Computed values

Calculations on TiTaRu2 (P4/mmm) with DFT-PBE (remark: doubtful) yield a DOS near EF (about ±0.4 eV) of 0.722 states/eV per atom.

Experimentally, SiO2 (phase not stated) has an electron affinity of 0.9 eV. Calculations on rutile-type silicon dioxide(100) surface (6.3-Å-thick slab) with DFT-PBE yield an electron affinity (EA) of 4.38 eV.

With r2SCAN+D3(BJ), we obtain for Cu_Cd in cadmium(II) chloride (CdCl2) (P-4m2, #115) (substitution level 1/8) a unit cell dimension a of 4.085 Å, a length of lattice vector c of 4.907 Å, an average bond length at the dopant site (4 nearest neighbors) of 2.247 Å and a change in average atomic volume of -2.497 %.

Calculations on a (001) slab of zinc metastannate (ZnSnO3) (thickness of about 12 Å, with substitution of the outermost O by Se) with DFT-PBEsol yield a ⟨dNN⟩ of 2.029 Å, a thickness between the outermost atoms of 11.73 Å and a substituent–host nearest-neighbor distance in the film of 2.582 Å.